Calculated properties

We ran DFT (r2SCAN) on Al<sub>2</sub>Ir<sub>2</sub>Co<sub>3</sub>Ti (space group No. 115) and found that its density of electronic states at ε<sub>F</sub> is 0.28 per eV per atom.